| Crystal | System | Theory | Remark | Result |
|---|---|---|---|---|
| O impurity on an interstitial site at the 35.4° Σ27 (1 -4 1)/(-11 -4 5) asymmetric boundary in bcc Mo | site ranked 55 of 87 by stability with a machine-learned interatomic potential (1 = most stable), 0.79 solute atoms/nm² | LAK + Landauer transport | the same calculation in r2SCAN missed its lab check on pure metals' clean boundaries; the solute changed the boundary's structure | excess specific resistance relative to the clean boundary 0.071 fΩ m²; resistance-area product 1.07 fΩ m²; average electron reflection coefficient, incident from the (1 -4 1) grain 56.0 %; average electron reflection coefficient, incident from the (-11 -4 5) grain 55.2 %; G/A (Landauer) 0.5214 ×10¹⁵ S/m² |
| Ti at a (10-11)[1-210] STGB in hcp Ru | taking the place of ruthenium atoms, 1.52 solute atoms per square nanometre | LAK + Landauer transport | the same calculation in r2SCAN missed its lab check on pure metals' clean boundaries; may not be converged | excess specific resistance relative to the clean boundary 0.101 fΩ m²; resistance-area product 0.389 fΩ m²; average probability of electron reflection 38.8 %; G/A (Landauer) 0.9976 ×10¹⁵ S/m² |
| P solute at the fcc Cu Σ5 (001) twist boundary | taking the place of copper atoms, 1.56 solute atoms per square nanometre | r2SCAN + Landauer transport | this method missed its lab check on pure metals' clean boundaries; the solute changed the boundary's structure; may not be converged | excess specific resistance relative to the clean boundary 0.15 fΩ m²; resistance-area product 0.309 fΩ m²; average probability of electron reflection 25.5 %; G/A (Landauer) 0.8250 ×10¹⁵ S/m² |